Calculated properties

compound	space group	case	theory	remark	formation energy [eV atom⁻¹]
orthorhombic Y₄GeBiSe₂	Imma	ordered Imma structure with 62% unlike-atom pairs	GGA-PBEsol	-	-1.41
H4FeO2Br2	C2/m	-	r²SCAN	-	-0.98
orthorhombic PtMn₄TaC₂	Immm	-	r²SCAN	doubtful: it includes the strain energy of another functional's geometry	-0.05
hexagonal SnSiNi₆Ge₄	P6/mmm	-	MACE-MPA-0 (machine-learned potential)	-	-0.24
BiOBr	-	sheet	GGA-PBEsol	-	-1.25
monoclinic Al₈NbTi₃	Cm	-	PET-OMat-S (machine-learned potential)	-	-0.42
rhombohedral Ag₃SO₃F₃	R3	-	GGA-PBEsol	doubtful: it relaxed to a cell whose proportions differ from the given one's by over 8%	-0.88
MgZnMo2O8	P2	-	DFT-LDA	-	-2.56